Calculated properties

Crystal & Case & Method & Remark & Initial-state chemical shift of the O 1s binding energy from its mean in the defect-free film [eV] & Initial-state chemical shift of the O 1s XPS binding energy from the same atom's defect-free value [eV] \\
\hline
amorphous InGaZnO₄ quenched at 270 K/ps & O atom (bonded to 1 In, 1 Ga and 2 Zn; 3.23 Å from the defect) at interstitial H (charge +1; as a hydroxyl; nearest metals In at 2.4 Å, In at 2.6 Å, Zn at 2.8 Å, Zn at 2.8 Å and Ga at 2.8 Å) & r2SCAN meta-GGA & not checked against measurements; a learned potential made the glass; without the cell's charged background, about 0.2 eV higher per unit of positive charge; with the core hole its sign may differ & 0.70 & 0.34 \\